DFT results

- TaN (Fm-3m), randomly placed Cl atoms on N sites, 2.9 per 100 lattice sites, or 6% of the N sites: DFT (PBEsol) (remark: the perfect host distorts too) typical spacing from one chlorine atom to the closest other chlorine atom 4.00 angstrom, typical nearest-neighbor distance from Cl to N 2.88 angstrom, typical nearest-neighbor distance from Cl to Ta 2.51 angstrom, typical spacing from one nitrogen atom to the closest other nitrogen atom 2.87 angstrom, typical nearest-neighbor distance from N to Ta 2.16 angstrom, typical spacing from one tantalum atom to the closest other tantalum atom 2.80 angstrom
- cubic TiN (Fm-3m, No. 225), randomly distributed substitutional Cl on N sites, 12.0 defects per 100 lattice sites, i.e. 24% of the N sublattice: DFT (PBEsol) typical spacing from one chlorine atom to the closest other chlorine atom 2.92 angstrom, typical nearest-neighbor distance from Cl to N 2.99 angstrom, typical nearest-neighbor distance from Cl to Ti 2.35 angstrom, typical spacing from one nitrogen atom to the closest other nitrogen atom 2.98 angstrom, typical nearest-neighbor distance from N to Ti 2.00 angstrom, typical spacing from one titanium atom to the closest other titanium atom 2.73 angstrom